First-principles data

rev-vdW-DF2 predicts that Al(N(CH3)2)2Cp adsorbed on Al/Cu-terminated θ-CuAl2(101) (remark: the surface itself rearranges) has a shortest Al–Cu bond length between adsorbate and surface of 2.38 Å, a minimum Al-Al bond length between adsorbate and surface of 2.84 Å, a shortest N–Al bond length between adsorbate and surface of 2.04 Å, a shortest C–Al bond length between adsorbate and surface of 2.43 Å, an Al–N bond length in the adsorbate of 2.02 Å and a longest intra-adsorbate C-N bond length of 1.49 Å.
rev-vdW-DF2 predicts that Al(C2H5)Cp adsorbed on Al/Cu-terminated η2-CuAl(001) (axes b < c < a) has a shortest Al–Cu bond length between adsorbate and surface of 2.29 Å, a minimum Al-Al bond length between adsorbate and surface of 2.96 Å, a shortest C–Al bond length between adsorbate and surface of 2.02 Å, a longest intra-adsorbate Al-C bond length of 2.43 Å and a longest C–C bond in the adsorbed species of 1.56 Å.